Calculated properties

A surface Al atom (bonded to 5 O; 0.7 Å below the adsorbate-free surface's top heavy atom) beside intact adsorbed SnCl4 on clean α-Al2O3(0001) slab (areal coverage of 0.73 per square nanometer) was studied in r2SCAN+rVV10 (remark: partly dissociated, with a bond stretched by over 18%; at best metastable, as a reacted form is lower), where its smallest bonded Al–O distance equals 1.72 Å and its max. Al-O bond distance equals 2.08 Å.